NbTa5N3 [R3], neutral vacancy on the niobium sublattice (VNb), 36-atom cell / DFT (r2SCAN) / average outward movement of the atoms coordinating the defect site: 0.029 Å / maximum host-atom displacement: 0.066 Å
Mn4PSbAs2 [Cm] / DFT-PBEsol / As–neighbour distance averaged over the 6 closest atoms: 2.441 Å / Sb–neighbour distance averaged over the 6 closest atoms: 2.538 Å
Sc2O2ClBr [Pmm2], sheet, 1 layer / rVV10 / ΔH_f: -3.06 eV/atom
Sn3TiS5Se3 [P1] / r2SCAN+D3(BJ) / lattice constant a: 3.659 Å / unit cell dimension b: 6.399 Å / lattice parameter c: 12.54 Å
SnZnSiO5 [Amm2], neutral vacancy on the zinc sublattice (VZn) (2-fold site), 48-atom cell / DFT-PBEsol / average outward movement of the atoms coordinating the defect site: 0.098 Å / maximum host-atom displacement: 0.406 Å
Mg4CsP2As [P4/mmm] / DFT (r2SCAN) / calculated widest gap in the density of states around E_F: 1.592 eV / calculated gap between the highest occupied and lowest unoccupied levels: 1.592 eV
WSnS3Te [Imm2], (110) surface, 10.5 Å film / DFT (r2SCAN) / average distance from each atom to its closest neighbor: 2.418 Å / slab thickness d between the centres of the outermost atoms: 8.736 Å / shortest nearest-neighbor distance: 2.250 Å
PtPdCaGe2 [P4/nmm] / SG4 / density of electronic states g(E) within roughly 0.2 eV on either side of the Fermi level: 0.452 states/eV per atom
delafossite CoPtO2, selenium substitutional on cobalt (SeCo), 1 in 7 / DFT (LDA) / density of electronic states g(E) within roughly 0.4 eV on either side of the Fermi level: 0.469 states/eV per atom
HgZnSeTe [Pmn21], (110) surface, 7.7 Å film / hybrid DFT (HSE06) / calculated smallest valence-to-conduction band gap at the same k-point: 2.083 eV
InAuMg [P-62m] / DFT (r2SCAN) / lattice constant a: 7.781 Å / lattice parameter c: 3.449 Å
YC [C2/m], (010) surface, 8.7 Å film / HSE12s / density of electronic states g(E) within roughly 0.2 eV on either side of the Fermi level: 0.655 states/eV per atom
CdZn2Te3 (100) [Cmc21], 13.1 Å film / DFT (r2SCAN) / valence band maximum below the vacuum level: 5.61 eV
Ru2SrO6 [P-31m] / DFT-PBEsol / ΔH_f: -1.56 eV/atom
NbCs2ClI5 [I4mm], tellurium substitutional on chlorine (TeCl), 1 in 4 / WC / density of electronic states g(E) within roughly 0.4 eV on either side of the Fermi level: 0.687 states/eV per atom
alpha-P3N5 [C2/c], As substituting for N (site 2 of 3), 1 in 20 / DFT-PBEsol / substitution energy E_sub: 3.67 eV